Simulation summary

We ran PBEsol on r²SCAN geometries on W diffusion by exchange with a vacancy in silver (Ag) [Fm-3m] (substitutional on the Ag site, paired with V_Ag) and found that its magnetic moment of W (at the transition state) is 1.80 μB.
When W on Al's site in V2AlC [P63/mmc] is calculated with DFT (r2SCAN), the magnetic moment of W is 0 μB, the relaxation volume is 1.3 Å³, the shortest W-V distance is 2.72 Å and the shortest W-Al distance is 2.85 Å.